First-principles data

formula, space group, system, method, result
cubic intermetallic NbNiCuAl, "F-43m, cubic", -, HSE06 hybrid DFT, density of states within about 0.2 eV of the Fermi energy 0.400 states/eV per atom; ⟨vF⟩ 5.201 10⁵ m/s; Hill shear modulus 59.81 GPa; polycrystalline Young's modulus (Hill) 161.5 GPa; C11 220.8 GPa; C12 158.5 GPa
monoclinic intermetallic TiRhCu, "C2/c, monoclinic", "+4.5% biaxial strain in the (010) plane, other dimensions held", GGA-PBEsol, "density of states within about 0.2 eV of the Fermi energy 0.553 states/eV per atom; E_strained − E_unstrained 68.29 meV/atom; average in-plane normal stress (+ tensile, − compressive) 15.88 GPa"